Mg3Nb6O9F2 (#164)
functional: r2SCAN
bulk modulus B0: 170 GPa

Eu2NH2 (#164), face: (0 0 1)
functional: r2SCAN, with faces that a learned potential relaxed and DFT didn't
5 nm particle formation energy from slabs optimized with a machine learning potential rather than DFT: -0.771 eV/atom